Nb₂CsS₄ (Pnnm) by r2SCAN+rVV10 → mean atomic volume 24.6 Å^3/atom
Zr₂PTe (R3m) by DFT-r2SCAN → mean atomic volume 21.6 Å^3/atom